Calculated properties

| Compound | Space group | System | Method | Result |
|---|---|---|---|---|
| orthorhombic AgSbSiO5 | Pnna, orthorhombic | gap: G0W0, wavelength: 589, thickness: 500 | r²SCAN with independent particles and G0W0's gap | difference in optical absorption threshold between polarizations 0.25 eV; α at λ = 589 nm 0.00 per μm; maximum theoretical power conversion efficiency (PCE) of a solar absorber layer 500 nm thick 0.0 %; ε_∞ (IPA) 2.92; Abbe's number 63.1 |
| tetragonal BiIn2As | I-42d, tetragonal | - | r²SCAN+rVV10 | width of the hyperbolic energy window 0.00 eV; C*_ab 4; CIELAB lightness 69; CIE a* 3; CIELAB b* 3; solar absorptance of a flat surface 58 % |
| orthorhombic Cd2CaO3 | Cmcm, orthorhombic | - | r2SCAN | E_f -1.86 eV/atom |
| hexagonal Hf2Sc3Sb3 | P63/mcm, hexagonal | (10-12) face | r²SCAN+rVV10 | work function Φ 3.76 eV |
| tetragonal Cu2BaO2 | I41/amd, tetragonal | - | perturbation theory (r²SCAN+U) | electronic relative permittivity ε_el provided to AMSET 5.0 |
| Ba3O2 | I41md | - | r2SCAN | shear modulus G 7 GPa; elastic modulus (E) 19 GPa |
| rhombohedral Sr6CdHfB6O18 | R-3, rhombohedral | - | r2SCAN | ρ 4.83 g cm⁻³; energy relative to competing phases -2 meV per atom; E_coh 6.33 eV/atom |
| cubic Mo3ZrN4 | Pm-3m, cubic | - | r2SCAN | ⟨σ_abs⟩/V over the 400–700 nm band for a small sphere in H₂O 21.1 μm² per μm³ |
| monoclinic In3Ag2Sr | C2/m, monoclinic | (1 1 -3) face | r2SCAN | work function Φ 3.81 eV |
| MgZr8 | Cmcm | spin-orbit: if heavy | r2SCAN | logarithmic average phonon frequency ω_log in r2SCAN, including any spin-orbit correction 13.7 meV; r2SCAN London penetration depth λ_L in the clean limit, including any SOC correction 110 nm; ξ_0 (clean limit, r2SCAN + any SOC correction) 109 nm; r2SCAN pairing gap variation over the Fermi surface, with spin-orbit correction if any 43 %; product λ⟨ω²⟩ of EPC constant and mean square phonon frequency in r2SCAN, with any SOC correction 137 meV²; clean-limit depairing current density 7.62 MA/cm² |
| orthorhombic In4AgSr | Cmcm, orthorhombic | - | linear response in r²SCAN | λ_ep 0.52 |
| monoclinic Ca2BN | C2/m, monoclinic | - | HSE06+D3 | fraction of the scattering of heat-carrying phonons arising from four-phonon (4ph) processes in an HSE06 Boltzmann transport calculation at 300 K 4.1 %; phonon mean-free-path at a normalised accumulated thermal conductivity of 0.5 at 300 K (Peierls–Boltzmann equation, HSE06) 51.9 nm |